With DD-PBE0 on HSE06 geometries, we obtain for a pair made of Nb at the Hf position and Ca at the Hf position (Nb_Hf–Ca_Hf) in monoclinic HfO2 (charge -2, spin 1/2, about C1 symmetry, nucleus: Hf with 7 O at 2.04 to 2.24 Å, 3.59 Å from the atom with the most spin) (remark: hardly checked against measurements for such a metal; the isotropic part lacks core polarization) an isotropic ¹⁷⁷Hf hyperfine coupling a of 5.25 MHz and an axial ¹⁷⁷Hf hyperfine coupling b (A∥ = a + 2b) of 0.25 MHz.